{"formula": "Ga3PAsSb", "sg": "P3m1", "case": "(11-20) surface, 6.2 Å film", "xc": "LDA", "valence band maximum below the vacuum level [eV]": 5.11}
{"formula": "ordered In0.5Ga0.5Se", "sg": "R3m", "case": "two-dimensional (2D) nanosheet, 2 layers thick", "xc": "r2SCAN", "calculated Eg [eV]": 1.37}
{"formula": "ordered In0.75Ga0.25N", "sg": "P3m1", "case": "O_N defect (site 4 of 4), substituted fraction x = 1/16", "xc": "PBEsol", "substitution energy E_sub [eV]": -2.23}
{"formula": "(010) GaAl3PAs3 surface", "sg": "Cm", "case": "6.0 Å thin film", "xc": "WC", "electron affinity [eV]": 5.09}
{"formula": "(11-20) ZnGaPS surface", "sg": "R3m", "case": "7.6 Å thin film", "xc": "r2SCAN", "valence band maximum below the vacuum level [eV]": 5.99}
{"formula": "cubic SrF2", "sg": "Fm-3m", "case": "(311) surface, 10.6 Å film", "experimental value": "SrF2 (fluorite, Fm-3m): surface energy 0.42 J/m² (controlled cleavage)", "xc": "r2SCAN", "surface formation energy [J m-2]": 1.00}
{"formula": "(11-20) InAlO3 surface", "sg": "R3m", "case": "6.5 Å thin film", "xc": "HSE06@PBE", "valence band maximum below the vacuum level [eV]": 7.73}
{"formula": "LaCu2In", "case": "film, in (110) orientation,, ~7 Å thick, outermost In replaced by Au", "xc": "revPBE", "DOS within ~0.2 eV of EF [states/eV per atom]": 0.593}
{"formula": "MnZrO3", "sg": "R3c", "xc": "PBEsol", "remark": "not the ground state", "volume per atom [Å3/atom]": 12.0}
{"formula": "(010) PtCu2 surface", "sg": "P2_1/m", "case": "6.7 Å thin film", "xc": "PBEsol", "surface formation energy [J m-2]": 2.05}
{"formula": "(11-20) CsNbF6 surface", "sg": "R-3", "case": "12.0 Å thin film", "xc": "HSE06@PBE", "electron affinity [eV]": 3.14}
{"formula": "FeAl", "sg": "Pm-3m", "case": "(110) surface, 6.0 Å film", "xc": "PBE", "DOS within ~0.2 eV of EF [states/eV per atom]": 1.239, "degree of spin polarisation around EF [%]": -68.62, "maximum spin magnetic moment on a single atom [μB]": 1.994}